Computed values

We ran rev-vdW-DF2 on CHCHCHCHCH adsorbed on the Al-terminated Ni2Al3(10-11) surface and found that its shortest C–Al bond length between adsorbate and surface is 2.00 angstrom and its maximum C-C bond length within the adsorbate is 1.54 angstrom.
We ran rev-vdW-DF2 on CH3CC adsorbed on the Al-terminated NiAl(100) surface and found that its shortest C–Al bond length between adsorbate and surface is 1.99 angstrom, its shortest C–Ni bond length between adsorbate and surface is 2.19 angstrom, its maximum C-C bond length within the adsorbate is 1.51 angstrom and its intramolecular C–H bond length of the adsorbed species is 1.10 angstrom.
When CH2NH2 on Al-terminated D0₂₃-ZrAl3(110) is calculated with rev-vdW-DF2, the shortest C–Al bond length between adsorbate and surface is 2.05 angstrom, the shortest N–Al bond length between adsorbate and surface is 2.02 angstrom, the intramolecular C–H bond length of the adsorbed species is 1.10 angstrom, the intramolecular C–N bond length of the adsorbed species is 1.51 angstrom and the intramolecular N–H bond length of the adsorbed species is 1.03 angstrom.
We ran rev-vdW-DF2 on CH2CCHCCH adsorbed on Al/Ir-terminated IrAl(110) precovered with 11.7 Al per nm² (1.02 nm² cell) (remark: the surface itself rearranges; an adsorbed state may be short-lived) and found that its shortest C–Al bond length between adsorbate and surface is 1.99 angstrom, its max. C-H bond length (adsorbate) is 1.11 angstrom and its maximum C-C bond length within the adsorbate is 1.46 angstrom.
When atomic C adsorbed on Al/Co-terminated CoAl(110) precovered with 14.3 Al per nm² (0.91 nm² cell) is calculated with rev-vdW-DF2 (remark: the surface itself rearranges), the shortest C–Al bond length between adsorbate and surface is 1.89 angstrom.